Computed values

Crystal & Space group & Case & Method & Remark & Result \\
\hline
AgAlSTe & I212121 & I substituting for Te, 1 in 8 & DFT-r2SCAN & - & lattice constant a 5.956 Å; lattice constant b 6.328 Å; lattice constant c 10.98 Å; mean distance from the doped site to its 4 nearest neighbours 3.274 Å; change in volume per atom 1.050 % \\
RbHgF$_{2}$Br(110) surface & No. 11 & 3.9-Å-thick slab & DFT-r2SCAN & - & ionization energy 7.19 eV \\
V2CoNiSi2 & R-3m & neutral Ni vacancy, 24-atom cell & PBEsol+DMFT & - & largest lasting moment of a d shell in the paramagnet 0.730 μB; largest instantaneous moment of a d shell 2.084 μB \\
Ac$_{2}$S$_{2}$Te & No. 164 & - & DFT-r2SCAN & - & hole mass (harmonic mean over directions) 0.553 m_e \\
PtNiAgAl$_{3}$(11$\bar{2}$0) surface & No. 156 & 4.3-Å-thick slab & DFT-r2SCAN & doubtful & density of states within about 0.2 eV of the Fermi level 0.663 states/eV per atom \\
RuCo$_{2}$Ni$_{3}$Al$_{6}$ & No. 107 & neutral Co$_\text{Ni}$ (site 3 of 3), 24-atom supercell, referenced to the pure elements & GAM & doubtful: it includes the strain energy of another functional's geometry & formation energy 0.33 eV \\
Sc$_{2}$Zr$_{2}$N$_{3}$(001) surface & No. 12 & 16.3-Å-thick slab & r²SCAN+SOC & doubtful: it includes the strain energy of another functional's geometry & surface energy 2.08 J/m2 \\
S₈Ta₂VW & P3m1, No. 156 & As replacing S (site 6 of 8), substitution level 1/24 & DFT-r2SCAN & doubtful: it includes the strain energy of another functional's geometry & substitution energy 2.04 eV \\
Fe$_{8}$Al$_{3}$ & No. 166 & - & SevenNet-l3i5 (machine-learned potential) & - & volume 12.0 Å³/atom \\
Sr2Ni9Ga & Cmmm & Sn substituting for Ga, 1 in 4 & PET-OMat-S (machine-learned potential) & - & substitution energy 0.38 eV \\
Au$_{5}$Ag$_{4}$Ge(101) surface & No. 123 & 8.6-Å-thick slab & r²SCAN+SOC & - & density of states within about 0.2 eV of the Fermi level 0.323 states/eV per atom \\
Na$_{2}$CdSnBr$_{6}$ & No. 146 & Pb$_\text{Sn}$, sublattice concentration 1/4 & DFT-r2SCAN & - & lattice constant a 7.334 Å; lattice constant c 19.89 Å; mean distance from the doped site to its 6 nearest neighbours 3.034 Å; change in volume per atom 0.321 % \\